{"compound": "Tl2SiTe4", "space_group": "P21/c", "method": "r2SCAN+rVV10", "energy of formation [eV per atom]": -0.2}